Computed values

We ran PET-MAD-S 1.6+D3(BJ) (machine-learned potential) on S₁₆Si₄Sn₃Ti (space group I4̄m2) (remark: doubtful: the cell and its end members may not have kept one structure) and found that its mixing energy relative to SnSiS₄ and TiSiS₄ in the P4̄m2 structure is -2.173 meV per atom.